{"compound": "bare Ru(0001) slab", "system": "RuO4 adsorbed on a full inhibitor layer of (dimethylamino)trimethylsilane (bound by SiMe3(NMe2) → SiC5H14N* + ½ H2; 1.9 per nm²), surface cell area 1.57 nm²", "method": "transition-state theory on optB88-vdW//r2SCAN+rVV10", "remark": "not checked against measurements; the inhibitors move aside, over an unknown barrier; with estimated vibrations", "Arrhenius activation energy of molecular desorption at 250 °C [eV]": 2.35, "lg(k_des/s⁻¹), molecular desorption, T = 150 °C": -10.3, "lg(k_des/s⁻¹), molecular desorption, T = 250 °C": -4.9, "lg(k_des/s⁻¹), molecular desorption, T = 350 °C": -1.3}